According to r2SCAN, monoclinic barium disilicate has a rms displacement along one axis at 298 K (Ba) of 0.100 Å, a rms displacement along one axis at 298 K (Si) of 0.083 Å and a rms displacement along one axis at 298 K (O) of 0.116 Å.